We ran HSE06+D3 on Bi3SbTe6 (R3m, rhombohedral) and found that its calculated E_gap is 0.51 eV.